Computed values

When TiVAl2 [I4/mmm] is calculated with r²SCAN, the lattice parameter along the a axis is 3.875 Å, the lattice parameter c is 8.004 Å, the ρ is 4.222 g/cm3 and the average nearest-neighbor distance is 2.740 Å.